DFT results

SCAN run on GeSbScTe4 [F222], I-4m2 ordering (remark: doubtful: it includes the strain energy of another functional's geometry) finished: energy relative to the F222 ordering = 36.51 meV per atom